Calculated properties

| crystal | space group | case | method | remark | log10 of the oxygen solubility (atoms per host atom) at 100 °C | log10 of the oxygen solubility (atoms per host atom) at 400 °C | log10 of the oxygen solubility (atoms per host atom) at 800 °C |
|---|---|---|---|---|---|---|---|
| NiAl | Pm-3m | O_i center, under 1 bar each of H2O and H2, if no compound forms | r2SCAN | not checked against measurements | -24.6 | -13.9 | -8.7 |